First-principles data

| crystal | symmetry | method | result |
|---|---|---|---|
| Ca$_4$GeBr$_4$ | C2/m | r2SCAN+rVV10 | hole effective mass along [010] 0.26 m₀; hole effective mass at 7 degrees from the direction perpendicular to the bc plane 8.2 m₀; hole effective mass m$_h$* at 7° from [001] 12 m₀ |
| TaCu$_2$LaRa$_2$O$_8$ | P4/mmm | DFT (r2SCAN) | effective hole mass parallel to the ab plane 0.42 m₀ |
| YCaF$_5$ | C2/c | DFT (r2SCAN) | hole effective mass m$_h$* at 22° from [100] 2.1 m₀; hole effective mass m$_h$* at 13° to the [101] axis 4.6 m₀; hole effective mass along [010] 8.8 m₀ |
| FeCu$_2$SbO$_6$ | P1 | r2SCAN+U | hole effective mass m$_h$* at 19° to the [011] axis 2.2 m₀; hole effective mass m$_h$* at 27° to the [1$\bar{1}$0] axis 8.9 m₀; hole effective mass m$_h$* at 15° to the [11$\bar{1}$] axis 17 m₀ |